Simulation summary

compound & symmetry & case & method & lattice parameter a [Å] & lattice parameter b [Å] & lattice constant c [Å] & ρ [g cm⁻³] & average nearest-neighbor distance [Å] & Mn-site bond distance averaged over the first neighbor shell [Å] \\
\hline
Y2Mn2CSi2 & C2/m & at 1.5 GPa & r2SCAN & 10.55 & 3.827 & 6.884 & 5.357 & 2.198 & 1.846 \\